Simulation summary

amorphous In-Zn-O with In:Zn = 5:1, In atom (bonded to 5 O; 3.51 Å from the defect) at interstitial H (charge -1; as H on metal; nearest metals In at 1.8 Å, In at 1.9 Å, In at 3.0 Å, In at 3.5 Å and Zn at 3.6 Å)
functional: DFT-r2SCAN
remark: such values missed their lab check, which had only other elements; a learned potential made the glass; usually not the lowest form at this charge
¹¹⁵In quadrupole coupling C_Q (eQV_zz/h): 224 MHz
asymmetry parameter of the nuclear quadrupole interaction: 0.17

amorphous In2O3, In atom (neighbours O at 2.07, 2.18, 2.18, 2.29 and 2.31 Å; H at 1.91 Å; nearest metal In at 3.16 Å; 1.91 Å from the defect) at an O vacancy holding two H (charge 0; as two H on metals; the missing O was bonded to 4 In; nearest metals In at 2.1 Å, In at 2.2 Å, In at 2.4 Å, In at 2.9 Å and In at 3.9 Å)
functional: LAK on r2SCAN geometries
remark: such values missed their lab check, which had only other elements; a learned potential made the glass
¹¹⁵In quadrupole coupling C_Q (eQV_zz/h): -227 MHz
asymmetry parameter of the nuclear quadrupole interaction: 0.87

amorphous In-Ga-O with In:Ga = 2:1, In atom (bonded to 5 O at 2.08 to 2.27 Å), defect-free, quenched sample 7
functional: HSE06 on r2SCAN geometries
remark: such values missed their lab check, which had only other elements; a learned potential made the glass
¹¹⁵In quadrupole coupling C_Q (eQV_zz/h): -148 MHz

amorphous In-Zn-O with In:Zn = 2:1, In atom (bonded to 5 O at 2.06 to 2.30 Å), defect-free, quenched sample 8
functional: DFT-r2SCAN
remark: such values missed their lab check, which had only other elements; a learned potential made the glass
¹¹⁵In quadrupole coupling C_Q (eQV_zz/h): -131 MHz
asymmetry parameter of the nuclear quadrupole interaction: 0.64

amorphous phase of In-Ga-Zn-O with 4:1:1 cation stoichiometry, In atom (bonded to 6 O; 3.11 Å from the defect) at interstitial H (charge -1; as H on metal; nearest metals In at 1.8 Å, In at 2.1 Å, Zn at 3.0 Å, In at 3.1 Å and In at 3.4 Å)
functional: LAK on r2SCAN geometries
remark: such values missed their lab check, which had only other elements; a learned potential made the glass; usually not the lowest form at this charge
¹¹⁵In quadrupole coupling C_Q (eQV_zz/h): 195 MHz

amorphous In-Ga oxide (In:Ga = 3:1), In atom (bonded to 6 O; 3.86 Å from the defect) at an O vacancy with one H 2.3 Å away (charge -1; as H on metal; the missing O was bonded to 3 In; the metals nearest to the vacant site are In at 1.3 Å, In at 2.0 Å, In at 2.5 Å, In at 3.7 Å and In at 3.8 Å)
functional: HSE06 on r2SCAN geometries
remark: such values missed their lab check, which had only other elements; a learned potential made the glass; the structure isn't a minimum in HSE06; it may ionize in a larger cell; metals trap two of the electrons, and in HSE06 such forms are almost never as stable as charge +1
¹¹⁵In quadrupole coupling C_Q (eQV_zz/h): 140 MHz